Computed values

crystal & symmetry & functional & result \\
\hline
O6Se2Ti & P21/c & r2SCAN & average atomic basin volume of titanium from Bader analysis 6.9 Å^3; average atomic basin volume of selenium from Bader analysis 15.4 Å^3; average atomic basin volume of oxygen from Bader analysis 14.9 Å^3 \\
calcium rhodium gallium silicide Ca2Rh5Ga2Si & P4/mbm & r2SCAN & average atomic basin volume of calcium from Bader analysis 12.3 Å^3; average atomic basin volume of rhodium from Bader analysis 19.6 Å^3; average atomic basin volume of gallium from Bader analysis 12.6 Å^3; average atomic basin volume of silicon from Bader analysis 11.9 Å^3 \\
Ti6TaRh5 intermetallic & Immm & r2SCAN & average atomic basin volume of titanium from Bader analysis 9.8 Å^3; average atomic basin volume of tantalum from Bader analysis 19.4 Å^3; average atomic basin volume of rhodium from Bader analysis 20.4 Å^3 \\
lithium cadmium tin sulfide Li2CdSnS4 & Pmn21 & r2SCAN & average atomic basin volume of lithium from Bader analysis 3.7 Å^3; average atomic basin volume of cadmium from Bader analysis 20.5 Å^3; average atomic basin volume of tin from Bader analysis 18.4 Å^3; average atomic basin volume of sulfur from Bader analysis 34.1 Å^3 \\
magnesium chromium chloride MgCrCl4 & C2/c & r2SCAN+U+rVV10 & average atomic basin volume of magnesium from Bader analysis 5.5 Å^3; average atomic basin volume of chromium from Bader analysis 11.5 Å^3; average atomic basin volume of chlorine from Bader analysis 29.1 Å^3 \\
MnGeI4 & C2/m & r2SCAN+U+rVV10 & average atomic basin volume of manganese from Bader analysis 13.7 Å^3; average atomic basin volume of germanium from Bader analysis 18.9 Å^3; average atomic basin volume of iodine from Bader analysis 44.0 Å^3 \\
Fe2Rh5Cu intermetallic & I4/mmm & r2SCAN & average atomic basin volume of iron from Bader analysis 10.1 Å^3; average atomic basin volume of rhodium from Bader analysis 15.0 Å^3; average atomic basin volume of copper from Bader analysis 11.2 Å^3 \\
K8OI3Cl3 & R-3m & r2SCAN+rVV10 & average atomic basin volume of potassium from Bader analysis 22.2 Å^3; average atomic basin volume of oxygen from Bader analysis 23.5 Å^3; average atomic basin volume of iodine from Bader analysis 58.4 Å^3; average atomic basin volume of chlorine from Bader analysis 40.4 Å^3 \\
Hf2TiNi3PdAs4 & Pm & r2SCAN & average atomic basin volume of hafnium from Bader analysis 13.4 Å^3; average atomic basin volume of titanium from Bader analysis 10.2 Å^3; average atomic basin volume of nickel from Bader analysis 13.0 Å^3; average atomic basin volume of palladium from Bader analysis 17.6 Å^3; average atomic basin volume of arsenic from Bader analysis 20.2 Å^3 \\
CoZn3 intermetallic & I4/mmm & r2SCAN & average atomic basin volume of cobalt from Bader analysis 12.9 Å^3; average atomic basin volume of zinc from Bader analysis 12.6 Å^3 \\
lanthanum magnesium cobalt telluride La2MgCoTe & P4/mmm & r2SCAN+rVV10 & average atomic basin volume of lanthanum from Bader analysis 24.8 Å^3; average atomic basin volume of magnesium from Bader analysis 9.2 Å^3; average atomic basin volume of cobalt from Bader analysis 27.5 Å^3; average atomic basin volume of tellurium from Bader analysis 44.9 Å^3 \\
At2Ge & R-3m & r2SCAN+rVV10 & average atomic basin volume of germanium from Bader analysis 20.6 Å^3; average atomic basin volume of astatine from Bader analysis 46.7 Å^3 \\